First-principles data

r2SCAN+rVV10 with HSE06 band edges predicts that the Fm3̄m Cu (111)/Fm3̄m K₂O (111) interface (remark: this method failed a lab check: a barrier's change between two metals on one substrate) has an n-type SBH of 2.57 eV and a p-type SBH of 0.647 eV.

r2SCAN+rVV10 with HSE06 band edges predicts that the Pm3̄m TmMg (111)/I4₁22 CdAs₂ (100) interface (remark: this method failed a lab check: a barrier's change between two metals on one substrate; 4f levels left out) has an n-type SBH of 0.186 eV and a p-type SBH of 0.723 eV.

r2SCAN+rVV10 with HSE06 band edges predicts that Rh (111) on top of La₂SiO₅ (100) has an n-type SBH of 3.11 eV.

r2SCAN with HSE06 band edges predicts that the YSi/SiGe (001) interface has an n-type SBH of 0.555 eV and a p-type SBH of 0.480 eV.